{"compound": "MgRuRhSb", "space_group": "F-43m, #216", "method": "r2SCAN", "mean Bader basin volume (Mg) [Å³]": 5.0, "mean Bader basin volume (Ru) [Å³]": 19.4, "mean Bader basin volume (Rh) [Å³]": 19.2, "mean Bader basin volume (Sb) [Å³]": 17.8}
{"compound": "HfNiPt6", "space_group": "P4/mmm, #123", "method": "r2SCAN", "mean Bader basin volume (Hf) [Å³]": 11.0, "mean Bader basin volume (Ni) [Å³]": 10.4, "mean Bader basin volume (Pt) [Å³]": 16.8}
{"compound": "HfMn12", "space_group": "C2, #5", "method": "r2SCAN", "mean Bader basin volume (Hf) [Å³]": 16.4, "mean Bader basin volume (Mn) [Å³]": 14.6}
{"compound": "LaY3Cr4O12", "space_group": "Pm, #6", "method": "r2SCAN+U", "mean Bader basin volume (La) [Å³]": 16.6, "mean Bader basin volume (Y) [Å³]": 12.1, "mean Bader basin volume (Cr) [Å³]": 7.5, "mean Bader basin volume (O) [Å³]": 11.8}
{"compound": "ZnFe3O(PO4)3", "space_group": "P21/m", "method": "r2SCAN+U", "mean Bader basin volume (Zn) [Å³]": 10.4, "mean Bader basin volume (Fe) [Å³]": 8.2, "mean Bader basin volume (P) [Å³]": 2.8, "mean Bader basin volume (O) [Å³]": 14.5}
{"compound": "W2Ru3Os3", "space_group": "Pm, #6", "method": "r2SCAN", "mean Bader basin volume (W) [Å³]": 12.8, "mean Bader basin volume (Ru) [Å³]": 14.0, "mean Bader basin volume (Os) [Å³]": 15.5}
{"compound": "Pb2ZnCl6", "space_group": "C2/c, #15", "method": "r2SCAN+rVV10", "mean Bader basin volume (Pb) [Å³]": 23.1, "mean Bader basin volume (Zn) [Å³]": 12.0, "mean Bader basin volume (Cl) [Å³]": 29.5}
{"compound": "ordered Mg1.5Zn4.5Pd", "space_group": "Immm, #71", "method": "r2SCAN", "mean Bader basin volume (Mg) [Å³]": 6.8, "mean Bader basin volume (Pd) [Å³]": 21.5, "mean Bader basin volume (Zn) [Å³]": 18.1}
{"compound": "CdB5O7F3", "space_group": "Cmc2_1, #36", "method": "r2SCAN", "mean Bader basin volume (Cd) [Å³]": 14.2, "mean Bader basin volume (B) [Å³]": 1.3, "mean Bader basin volume (O) [Å³]": 14.0, "mean Bader basin volume (F) [Å³]": 14.1}
{"compound": "CaNb4Se8", "space_group": "C2/m, #12", "method": "r2SCAN", "mean Bader basin volume (Ca) [Å³]": 14.5, "mean Bader basin volume (Nb) [Å³]": 14.0, "mean Bader basin volume (Se) [Å³]": 30.9}
{"compound": "YPd4Ga2Al", "space_group": "R-3m, #166", "method": "r2SCAN", "mean Bader basin volume (Y) [Å³]": 15.5, "mean Bader basin volume (Pd) [Å³]": 20.7, "mean Bader basin volume (Ga) [Å³]": 14.5, "mean Bader basin volume (Al) [Å³]": 6.0}
{"compound": "CaCo4In6", "space_group": "I-42m", "method": "r2SCAN", "mean Bader basin volume (Ca) [Å³]": 14.7, "mean Bader basin volume (Co) [Å³]": 15.1, "mean Bader basin volume (In) [Å³]": 23.9}
{"compound": "ZnAtO3(OH)", "space_group": "Cc, #9", "method": "r2SCAN", "mean Bader basin volume (Zn) [Å³]": 11.0, "mean Bader basin volume (At) [Å³]": 16.7, "mean Bader basin volume (O) [Å³]": 17.1, "mean Bader basin volume (H) [Å³]": 2.8}
{"compound": "Zr6CoAu2", "space_group": "P-62m, #189", "method": "r2SCAN", "mean Bader basin volume (Zr) [Å³]": 17.5, "mean Bader basin volume (Co) [Å³]": 20.4, "mean Bader basin volume (Au) [Å³]": 28.3}
{"compound": "BaCoRuO5", "space_group": "P-1, #2", "method": "r2SCAN+U", "mean Bader basin volume (Ba) [Å³]": 21.7, "mean Bader basin volume (Co) [Å³]": 9.5, "mean Bader basin volume (Ru) [Å³]": 9.8, "mean Bader basin volume (O) [Å³]": 12.6}
{"compound": "In5Te", "space_group": "Cm", "method": "r2SCAN", "mean Bader basin volume (In) [Å³]": 27.9, "mean Bader basin volume (Te) [Å³]": 35.6}